Simulation summary

Q: What does harmonic transition-state theory on rev-vdW-DF2 give for the reaction Si2Cl6* → 2 SiCl3* on Ni-terminated δ-Ni2Si(100) (axes b < a < c) precovered with 13.4 Si per nm² (1.05 nm² cell) (remark: this method missed its lab check on clean surfaces' barriers; the surface itself rearranges; a lower path, on which other bonds change too, may exist; only an estimate, as no saddle converged)?
A: The log₁₀(k_−1/s⁻¹), reverse step, per site with θ = 1 for each reacting adsorbate, T = 300 °C is -8.5.

Q: What does r²SCAN give for an O atom (bonded to 2 In and 2 Zn; 2.47 Å from the defect) at an O vacancy with one H 2.0 Å away (charge -1; as H on metal; the missing O was bonded to 1 In, 1 Ga and 1 Zn; the metals nearest to the vacant site are Zn at 1.6 Å, Ga at 1.7 Å, In at 2.3 Å, Zn at 3.4 Å and In at 3.4 Å) in amorphous 5:1:6 indium-gallium-zinc oxide (remark: not checked against measurements; a learned potential made the glass; it may ionize in a larger cell; metals trap two of the electrons, and in HSE06 such forms are almost never as stable as charge +1; without the cell's charged background, about 0.2 eV higher per unit of positive charge; with the core hole its sign may differ)?
A: The O 1s binding energy shift without final-state effects, relative to the O average in the defect-free film is -0.49 eV and the change in the atom's initial-state O 1s binding energy on introducing the defect is 0.00 eV.

Task: estimate the PBEsol on r2SCAN geometries result for vacancy-assisted Li migration in C2SiTi3 in #194 (occupying the Si lattice site, associated with a missing Si atom) (remark: not checked against measurements; activation energies built on it missed their lab check).
Answer: migration barrier within the (001) plane 0.89 eV and maximum saddle-point energy of the dopant-moving jumps, with the lowest dopant–vacancy pair as zero 0.82 eV

Task: estimate the transition-state theory on rev-vdW-DF2 with r2SCAN+rVV10's prefactor result for a single V adatom on bare AlN(10-10) (remark: the same calculation in r2SCAN+rVV10 missed its lab check on barriers; assumes that the spin changes freely along the path; the prefactor is assumed, and may be tenfold off).
Answer: per-path rate constant for hopping in the lowest-barrier direction at 25 °C 31 s⁻¹, per-path rate constant for hopping in the lowest-barrier direction at 100 °C 7200 s⁻¹, per-path rate constant for hopping in the lowest-barrier direction at 250 °C 3.5e+06 s⁻¹ and per-path rate constant for hopping in the lowest-barrier direction at 400 °C 1.1e+08 s⁻¹

Q: What does RPBE//rev-vdW-DF2 give for the reaction AlF* → Al* + F* on Al-terminated Ni2Al3(10-11) (remark: this method puts whole depositions too far uphill)?
A: The reaction energy relative to isolated adsorbed species, without coadsorbate interactions is -0.06 eV.

Task: estimate the r2SCAN on r2SCAN+rVV10 geometries result for a C atom (bonded to 3 H and N; one of 8 alike) of intact adsorbed Ti(NMe2)4 on clean Al(111) (surface concentration Γ = 0.91 nm⁻²) (remark: partly dissociated, with a bond stretched by over 18%).
Answer: atoms-in-molecules (AIM) charge on C in the ground state 0.29 e, Bader charge on core-ionised C, counting the hole's positive charge -0.80 e, Bader electrons gained by the adsorbate upon core-hole creation (overestimates the charge transfer) 0.55 and max–min spread in initial-state C 1s chemical shifts among like atoms 0.42 eV

Task: estimate the LAK on r2SCAN geometries result for an O atom (bonded to 1 In, 1 Ga and 1 Zn; 3.72 Å from the defect) at an O vacancy holding two H (charge +2; as one H on metal and a hydroxyl; the missing O was bonded to 2 In and 1 Zn; nearest metals In at 1.8 Å, Zn at 2.5 Å, Zn at 2.7 Å, In at 2.8 Å and Zn at 3.2 Å) in amorphous In-Ga-Zn oxide (In:Ga:Zn = 2:1:2) (remark: such values missed their lab check; a learned potential made the glass; the structure isn't a minimum in HSE06; includes a lasting rearrangement of the glass).
Answer: ¹⁷O quadrupolar coupling constant C_Q 5.24 MHz

Q: What does r²SCAN give for an O atom (bonded to 3 In and 1 Zn; 3.90 Å from the defect) at an O vacancy holding two H (charge 0; as two H on metals; the missing O was bonded to 3 In; nearest metals In at 1.8 Å, In at 2.2 Å, In at 2.3 Å, In at 3.1 Å and In at 3.3 Å) in amorphous In-Zn oxide (In:Zn = 5:1) (remark: not checked against measurements; a learned potential made the glass; includes a lasting rearrangement of the glass; with the core hole its sign may differ)?
A: The O 1s binding energy shift without final-state effects, relative to the O average in the defect-free film is 0.21 eV and the change in the atom's initial-state O 1s binding energy on introducing the defect is 0.09 eV.

Q: What does DD-PBE0 on HSE06 geometries give for Au_Si-Cr_i in c-Si (charge +1, spin 1, about C3v symmetry, nucleus: Si with 4 Si at 2.34 to 2.35 Å, 4.82 Å from the atom with the most spin, mean of 3 alike) (remark: may be spin-contaminated)?
A: The atomic spin population (Voronoi partitioning) is -0.004 electrons.

Q: What does transition-state theory on r2SCAN+rVV10 with rev-vdW-DF2's prefactor give for a single Cl adatom on bare RuAl(110) (remark: this method missed its lab check on barriers; the program warned about an electronic state; the slab's magnetism may be an artefact)?
A: The per-path rate constant for hopping in the lowest-barrier direction at 25 °C is 1.1e+08 s⁻¹, the per-path rate constant for hopping in the lowest-barrier direction at 100 °C is 8.2e+08 s⁻¹, the per-path rate constant for hopping in the lowest-barrier direction at 250 °C is 8.4e+09 s⁻¹ and the per-path rate constant for hopping in the lowest-barrier direction at 400 °C is 3.1e+10 s⁻¹.

Q: What does r2SCAN+rVV10 give for the reaction NH2* + N2H4 → NHNH2* + NH3 (surface group's replacement) on GaN(10-10), outermost Ga atoms each bonded to one NH2, outermost N atoms each bonded to one H (A = 0.99 nm² per surface cell)?
A: The length of the newly formed Ga-N bond in the product is 1.89 Å.

Task: estimate the r2SCAN+rVV10//rev-vdW-DF2 result for AlClI3(ads) → AlClI2(ads) + I(ads) on Al-terminated D023-ZrAl3(110) (remark: this method puts whole depositions too far uphill).
Answer: reaction energy relative to isolated adsorbed species, without coadsorbate interactions -1.36 eV

Q: What does PBEsol ΔSCF on r2SCAN geometries give for Mg_Al-N_O in rhombohedral perovskite AlLaO3 (charge +2, atom: Mg with 5 O at 1.93 to 1.99 Å, part of the defect) (remark: such values missed their lab check, which had only other elements; the frozen core may make Mg's shifts 10 to 20% too large)?
A: The Mg 2p XPS chemical shift vs. Mg on the Al site (q = -1) is 0.75 eV.

Task: estimate the rev-vdW-DF2 result for the reaction HCOOH* → HCO* + OH* on Ru(0001) precovered with 1.9 (MeCp) per nm² (in-plane cell area 1.59 nm²) (remark: this method missed its lab check on clean surfaces' barriers; the clean surface's cell may differ in width).
Answer: transition-state energy relative to that on the clean surface, both referenced to the gas phase 0.07 eV

Q: What does r²SCAN give for an O atom (neighbours Zn at 1.95 Å (which has 4 O), Zn at 2.00 Å (4 O), Zn at 2.11 Å (4 O), In at 2.52 Å (4 O); 4.33 Å from the defect) at an O vacancy holding one H (charge 0; as H on metal; the missing O was bonded to 1 In, 1 Ga and 2 Zn; nearest metals Ga at 1.9 Å, Zn at 2.0 Å, Zn at 2.3 Å, In at 2.8 Å and Ga at 3.6 Å) in amorphous 1:3:6 indium-gallium-zinc oxide (remark: a learned potential made the glass; it may ionize in a larger cell; this form is never the stable one in HSE06)?
A: The spin-up minus spin-down s-electron count in the atomic PAW sphere is 0.016 electrons and the p-electron spin moment of the atom within its PAW sphere is 0.072 electrons.

Task: estimate the DLPNO-CCSD(T)/CBS//B3LYP-D4 plus ωB97M-V/SMD solvation result for the aqueous reaction H14F2Si10 (SMILES F[Si]1(F)[SiH]2[SiH2][SiH]3[SiH2][SiH]([SiH2]2)[SiH2][SiH]1[SiH2]3) + HOCl → HCl + H14F2OSi10 (SMILES F[Si]1(F)O[SiH]2[SiH2][SiH]3[SiH2][SiH]([SiH2]2)[SiH2][SiH]1[SiH2]3) (un-ionized molecules at 1 M in pure water, without explicit solvation) (remark: checked against only a few measurements).
Answer: Gibbs free energy of reaction at 25 °C -435.7 kJ/mol